Simulation summary

When the conversion of [Pb(H2O)6]²⁺ to dissolved [Pb(HPO4)(H2O)3] in water with uptake of one HPO4²⁻ and loss of 3 H2O (ligand, in any protonation state: phosphate) is calculated with DLPNO-CCSD(T)/CBS//B3LYP-D4 plus ωB97M-V/SMD solvation with no outer waters (remark: the same calculation in ωB97M-V/SMD missed its lab check; the method's mean absolute error on like measurements is 9.5 log units), the log K for binding at 25 °C is 16.7. When the aqueous equilibrium [Ag(S2O3)(H2O)]⁻ + S2O3²⁻ ⇌ [Ag(S2O3)2]³⁻ + H2O (ligand, in any protonation state: thiosulfate) is calculated with ωB97M-V/SMD//B3LYP-D4 with 12 explicit outer waters (remark: this method missed its lab check; the method's mean absolute error on like measurements is 1.8 log units), the log K for binding at 25 °C is 7.9 and the standard Gibbs free energy change for the reaction at 25 °C is -45.2 kJ/mol. We ran r²SCAN-D4/SMD//B3LYP-D4 with 12 explicit outer waters on [Zn(H2O)6]²⁺ + C3H4N2 ⇌ [Zn(C3H4N2)(H2O)5]²⁺ + H2O in water (ligand, in any protonation state: imidazole) (remark: the same calculation in ωB97M-V/SMD missed its lab check; the method's mean absolute error on like measurements is 1.9 log units) and found that its log K for binding at 25 °C is 3.5. When the reaction [FeF(H2O)5]²⁺(aq) + F⁻(aq) ⇌ [FeF2(H2O)4]⁺(aq) + H2O is calculated with ωB97M-V/C-PCM//B3LYP-D4 with no outer waters (remark: the same calculation in ωB97M-V/SMD missed its lab check), the log K for binding at 25 °C is 26.8. When the conversion of aqueous [Co(H2O)6]²⁺ to [Co(C5H7O2)(H2O)4]⁺ with uptake of one C5H7O2⁻ and loss of 2 H2O (ligand, in any protonation state: acetylacetonate) is calculated with ωB97M-V/SMD//B3LYP-D4 with no outer waters (remark: this method missed its lab check; the method's mean absolute error on like measurements is 8.1 log units), the log K for binding at 25 °C is 14.4 and the standard Gibbs free energy change for the reaction at 25 °C is -82.3 kJ/mol. When the aqueous equilibrium [Fe(NH3)2(H2O)4]³⁺ + NH3 ⇌ [Fe(NH3)3(H2O)3]³⁺ + H2O is calculated with ωB97M-V/SMD//B3LYP-D4 with 12 explicit outer waters (remark: this method missed its lab check; the method's mean absolute error on like measurements is 1.8 log units), the log K for binding at 25 °C is 2.1 and the standard Gibbs free energy change for the reaction at 25 °C is -12.0 kJ/mol. When [La(H2O)9]³⁺(aq) + C4H4O6²⁻(aq) ⇌ [La(C4H4O6)(H2O)7]⁺(aq) + 2 H2O (ligand, in any protonation state: L-tartrate) is calculated with ωB97M-V/C-PCM//B3LYP-D4 with no outer waters (remark: the same calculation in ωB97M-V/SMD missed its lab check), the log K for binding at 25 °C is 16.9. When the reaction of [GaF2(H2O)4]⁺ with F⁻ in water to give dissolved [GaF3(H2O)3] and H2O is calculated with DLPNO-CCSD(T)/CBS//B3LYP-D4 plus ωB97M-V/SMD solvation with no outer waters (remark: the same calculation in ωB97M-V/SMD missed its lab check; the method's mean absolute error on like measurements is 9.5 log units), the log K for binding at 25 °C is 19.0. When F⁻ binding to [Cr(H2O)6]³⁺ in water to give [CrF(H2O)5]²⁺ and H2O is calculated with PBE0-D3(BJ)/SMD//B3LYP-D4 with 12 explicit outer waters (remark: the same calculation in ωB97M-V/SMD missed its lab check; the method's mean absolute error on like measurements is 2.2 log units), the log K for binding at 25 °C is 4.2. We ran ωB97M-V/C-PCM//B3LYP-D4 with no outer waters on the aqueous equilibrium [In(H2O)6]³⁺ + C6H8N3O2⁻ ⇌ [In(C6H8N3O2)(H2O)3]²⁺ + 3 H2O (ligand, in any protonation state: L-histidinate) (remark: the same calculation in ωB97M-V/SMD missed its lab check) and found that its log K for binding at 25 °C is 37.1. We ran ωB97M-V/C-PCM//B3LYP-D4 with no outer waters on [In(H2O)6]³⁺(aq) + C3H6NO2⁻(aq) ⇌ [In(C3H6NO2)(H2O)4]²⁺(aq) + 2 H2O (ligand, in any protonation state: L-alaninate) (remark: the same calculation in ωB97M-V/SMD missed its lab check) and found that its log K for binding at 25 °C is 27.3. We ran PBE0-D3(BJ)/SMD//B3LYP-D4 with 12 explicit outer waters on [Cu(NH3)4(H2O)]²⁺ + NH3 ⇌ [Cu(NH3)5]²⁺ + H2O in water (remark: the same calculation in ωB97M-V/SMD missed its lab check; the method's mean absolute error on like measurements is 2.2 log units) and found that its log K for binding at 25 °C is 1.7. We ran r²SCAN-D4/SMD//B3LYP-D4 with no outer waters on the reaction [Fe(H2O)6]²⁺(aq) + F⁻(aq) ⇌ [FeF(H2O)5]⁺(aq) + H2O (remark: the same calculation in ωB97M-V/SMD missed its lab check; the method's mean absolute error on like measurements is 8.8 log units) and found that its log K for binding at 25 °C is 17.2. When the aqueous equilibrium [GaF4(H2O)2]⁻ + F⁻ ⇌ [GaF5(H2O)]²⁻ + H2O is calculated with PBE0-D3(BJ)/SMD//B3LYP-D4 with 12 explicit outer waters (remark: the same calculation in ωB97M-V/SMD missed its lab check; the method's mean absolute error on like measurements is 2.2 log units), the log K for binding at 25 °C is -3.0. We ran r²SCAN-D4/SMD//B3LYP-D4 with 12 explicit outer waters on the aqueous equilibrium [Au(H2O)2]⁺ + S2O3²⁻ ⇌ [Au(S2O3)(H2O)]⁻ + H2O (ligand, in any protonation state: thiosulfate) (remark: the same calculation in ωB97M-V/SMD missed its lab check; the method's mean absolute error on like measurements is 1.9 log units) and found that its log K for binding at 25 °C is 19.6. We ran PBE0-D3(BJ)/SMD//B3LYP-D4 with no outer waters on [Pt(H2O)4]²⁺ + NH3 ⇌ [Pt(NH3)(H2O)3]²⁺ + H2O in water (remark: the same calculation in ωB97M-V/SMD missed its lab check; the method's mean absolute error on like measurements is 8.8 log units) and found that its log K for binding at 25 °C is 17.9. We ran PBE0-D3(BJ)/SMD//B3LYP-D4 with no outer waters on the aqueous equilibrium [Ru(H2O)6]³⁺ + C2H4NO2⁻ ⇌ [Ru(C2H4NO2)(H2O)4]²⁺ + 2 H2O (ligand, in any protonation state: glycinate) (remark: the same calculation in ωB97M-V/SMD missed its lab check; the method's mean absolute error on like measurements is 8.8 log units) and found that its log K for binding at 25 °C is 30.2. We ran ωB97M-V/SMD//B3LYP-D4 with 12 explicit outer waters plus a DLPNO-CCSD(T) correction found without them on the reaction of [PdCl(H2O)3]⁺ with Cl⁻ in water to give dissolved [PdCl2(H2O)2] and H2O (remark: the same calculation in ωB97M-V/SMD missed its lab check; the method's mean absolute error on like measurements is 2.3 log units) and found that its log K for binding at 25 °C is 4.5. We ran r²SCAN-D4/SMD//B3LYP-D4 with no outer waters on the reaction [IrCl(H2O)5]²⁺(aq) + Cl⁻(aq) ⇌ [IrCl2(H2O)4]⁺(aq) + H2O (remark: the same calculation in ωB97M-V/SMD missed its lab check; the method's mean absolute error on like measurements is 8.8 log units; a structure keeps a stray imaginary mode) and found that its log K for binding at 25 °C is 13.1. We ran ωB97M-V/SMD//B3LYP-D4 with 12 explicit outer waters on [Ga(H2O)6]^3+ + CHO2^- <=> [Ga(CHO2)(H2O)5]^2+ + H2O (aqueous) (ligand, in any protonation state: formate) (remark: this method missed its lab check; the method's mean absolute error on like measurements is 1.8 log units) and found that its log K for binding at 25 °C is 1.9 and its standard Gibbs free energy change for the reaction at 25 °C is -10.9 kJ/mol. When Zn(H3SiO4)(H2O)5+ + H3SiO4- = Zn(H3SiO4)2(H2O)3 + 2 H2O (in aqueous solution) (ligand, in any protonation state: silicate) is calculated with r²SCAN-D4/SMD//B3LYP-D4 with no outer waters (remark: the same calculation in ωB97M-V/SMD missed its lab check; the method's mean absolute error on like measurements is 8.8 log units), the log K for binding at 25 °C is 9.1. When the aqueous equilibrium [CrF4(H2O)2]⁻ + F⁻ ⇌ [CrF5(H2O)]²⁻ + H2O is calculated with PBE0-D3(BJ)/SMD//B3LYP-D4 with 12 explicit outer waters (remark: the same calculation in ωB97M-V/SMD missed its lab check; the method's mean absolute error on like measurements is 2.2 log units), the log K for binding at 25 °C is -2.3. When the aqueous equilibrium [MoCl5(H2O)] + Cl⁻ ⇌ [MoCl6]⁻ + H2O is calculated with ωB97M-V/SMD//B3LYP-D4 with 12 explicit outer waters (remark: this method missed its lab check; the method's mean absolute error on like measurements is 1.8 log units; a species often fell apart among outer waters), the log K for binding at 25 °C is -3.7 and the standard Gibbs free energy change for the reaction at 25 °C is 21.1 kJ/mol. We ran r²SCAN-D4/SMD//B3LYP-D4 with no outer waters on the conversion of [Ni(H2O)6]²⁺ to dissolved [Ni(C5H7NO4)(H2O)3] in water with uptake of one C5H7NO4²⁻ and loss of 3 H2O (ligand, in any protonation state: L-glutamate) (remark: the same calculation in ωB97M-V/SMD missed its lab check; the method's mean absolute error on like measurements is 8.8 log units) and found that its log K for binding at 25 °C is 22.6. When [In(NH3)2(H2O)4]³⁺(aq) + NH3(aq) ⇌ [In(NH3)3(H2O)3]³⁺(aq) + H2O is calculated with r²SCAN-D4/SMD//B3LYP-D4 with 12 explicit outer waters (remark: the same calculation in ωB97M-V/SMD missed its lab check; the method's mean absolute error on like measurements is 1.9 log units), the log K for binding at 25 °C is 3.2. We ran ωB97M-V/SMD//B3LYP-D4 with no outer waters on [Cu(H2O)4]⁺(aq) + CN⁻(aq) ⇌ [Cu(CN)(H2O)3](aq) + H2O (ligand, in any protonation state: cyanide) (remark: this method missed its lab check; the method's mean absolute error on like measurements is 8.1 log units) and found that its log K for binding at 25 °C is 17.3 and its standard Gibbs free energy change for the reaction at 25 °C is -99.0 kJ/mol. We ran PBE0-D3(BJ)/SMD//B3LYP-D4 with no outer waters on [Ga(H2O)6]^3+ + CH2N5^- <=> [Ga(CH3N5)(OH)(H2O)4]^2+ + H2O (aqueous) (ligand, in any protonation state: 5-aminotetrazolate) (remark: the same calculation in ωB97M-V/SMD missed its lab check; the method's mean absolute error on like measurements is 8.8 log units) and found that its log K for binding at 25 °C is 16.5. We ran PBE0-D3(BJ)/SMD//B3LYP-D4 with no outer waters on the conversion of [Sr(H2O)9]²⁺ to dissolved [Sr(C2H6O7P2)(H2O)5] in water with uptake of one C2H6O7P2²⁻ and loss of 4 H2O (ligand, in any protonation state: 1-hydroxyethane-1,1-diphosphonate) (remark: the same calculation in ωB97M-V/SMD missed its lab check; the method's mean absolute error on like measurements is 8.8 log units) and found that its log K for binding at 25 °C is 12.2. When [In(H2O)6]³⁺(aq) + C6H12NO4⁻(aq) ⇌ [In(C6H12NO4)(H2O)3]²⁺(aq) + 3 H2O (ligand, in any protonation state: bicinate) is calculated with ωB97M-V/C-PCM//B3LYP-D4 with no outer waters (remark: the same calculation in ωB97M-V/SMD missed its lab check), the log K for binding at 25 °C is 29.9. We ran ωB97M-V/C-PCM//B3LYP-D4 with no outer waters on the conversion of aqueous [Ni(H2O)6]²⁺ to [Ni(CHN4)(H2O)5]⁺ by uptake of CHN4⁻ and loss of H2O (ligand, in any protonation state: tetrazolate) (remark: the same calculation in ωB97M-V/SMD missed its lab check) and found that its log K for binding at 25 °C is 9.3. When the aqueous equilibrium [Ga(H2O)6]³⁺ + C2H3N4⁻ ⇌ [Ga(C2H4N4)(OH)(H2O)4]²⁺ + H2O (ligand, in any protonation state: 3-amino-1,2,4-triazole) is calculated with ωB97M-V/SMD//B3LYP-D4 with no outer waters (remark: this method missed its lab check; the method's mean absolute error on like measurements is 8.1 log units), the log K for binding at 25 °C is 24.0 and the standard Gibbs free energy change for the reaction at 25 °C is -137.3 kJ/mol. We ran ωB97M-V/SMD//B3LYP-D4 with no outer waters on F⁻ coordination to aqueous [MoF3(H2O)3] forming [MoF4(H2O)2]⁻ with loss of H2O (remark: this method missed its lab check; the method's mean absolute error on like measurements is 8.1 log units) and found that its log K for binding at 25 °C is 13.5 and its standard Gibbs free energy change for the reaction at 25 °C is -77.0 kJ/mol.